Computed values

A neutral Cd-on-I antisite (CdI) (3-fold site) in CdI$_{4}$S$_{8}$Sb$_{6}$ (P$\bar{1}$) (38 atoms per supercell, pure elements as reference) was studied in MS1 (remark: doubtful: it includes the strain energy of another functional's geometry), where its defect formation enthalpy ΔH$_{f}$ equals 2.12 eV.
Within rev-vdW-DF2, substitutional Li on the W site (LiW) in W-Al compound WAl$_{5}$ (P6$_{3}$22) (1 out of 8) (remark: doubtful: it includes the strain energy of another functional's geometry) is found to have a substitutional energy of 1.24 eV.
Within LDA, a neutral W-on-Te antisite (WTe) (site 2 of 2) in NbSe$_{6}$Te$_{2}$W$_{3}$ (P3m1) (36 atoms per supercell, pure elements as reference) (remark: doubtful: it includes the strain energy of another functional's geometry) is found to have a defect formation enthalpy ΔH$_{f}$ of 4.21 eV.
A (10$\bar{1}$0) slab of La-Ir-Pt-Sn compound La$_{3}$Ir$_{2}$PtSn$_{3}$ (P$\bar{6}$2m) (film 19.4 angstroms in thickness) was studied in HSE06, where its work function φ equals 2.75 eV.